| crystal | symmetry | theory | color coordinate L* | CIELAB a* | CIELAB yellow-blue coordinate b* | chroma (C*ab) |
|---|---|---|---|---|---|---|
| Sr2Au3In | Fmmm | r2SCAN | 79 | -2 | 0.00 | 2 |
| tetragonal PdAg₈ | No. 139 | r2SCAN | 89 | 2 | 9 | 9 |
| Y5RhTe4 | I4/mmm | r²SCAN+rVV10 | 57 | -1 | -12 | 12 |
| rhombohedral IrPt | No. 166 | r2SCAN | 90 | 0.00 | 2 | 2 |
| tetragonal Zr₄CuAg | No. 123 | r2SCAN | 80 | 1 | -5 | 5 |
| CoRhCuGe | F-43m | r2SCAN | 79 | -2 | 8 | 8 |
| orthorhombic BaIrSb₂ | No. 63 | r²SCAN+rVV10 | 72 | 0.00 | 0.00 | 0.00 |
| tetragonal BaPdIn₂Sn | No. 107 | r2SCAN | 80 | -1 | 4 | 4 |
| hexagonal RbAu₅ | No. 191 | r2SCAN | 77 | -5 | 5 | 7 |
| tetragonal Nb₅Ni₄As₄ | No. 87 | r2SCAN | 77 | 0.00 | 2 | 2 |
| hexagonal HfZrZn₆ | No. 187 | r2SCAN | 77 | -1 | 3 | 3 |
| tetragonal Sc₄MgRu₃ | No. 123 | r2SCAN | 74 | 2 | 3 | 4 |
| tetragonal LiAg | No. 141 | r2SCAN | 93 | -1 | 2 | 2 |
| cubic LaAuZn₂ | No. 216 | r2SCAN | 84 | 0.00 | 21 | 21 |
| monoclinic Y₂ScZrP₄ | No. 10 | r2SCAN | 68 | -2 | -2 | 3 |
| Mg8In5Sn | I-4 | r2SCAN | 92 | 0.00 | 0.00 | 1 |
| SrAu4Si | Cmcm | r2SCAN | 84 | 1 | 6 | 6 |
| Ca2NiCu3Sn4 | P-4m2 | r2SCAN | 75 | 12 | 1 | 12 |
| tetragonal CaAuBi₂ | No. 129 | r²SCAN+rVV10 | 82 | -2 | 3 | 3 |
| Mg2Pt5Si | Pbam | r2SCAN | 84 | 0.00 | 4 | 4 |
| Sr2CuSi3 | Fmmm | r2SCAN | 68 | -1 | -5 | 6 |
| monoclinic K₅Pb₂S₅ | No. 12 | r²SCAN+rVV10 | 52 | -5 | 6 | 8 |
| monoclinic Cr₂NiRh₂ | No. 12 | r2SCAN | 87 | 0.00 | 2 | 2 |
| orthorhombic BaRh₅As₂ | No. 71 | r2SCAN | 80 | 1 | 2 | 3 |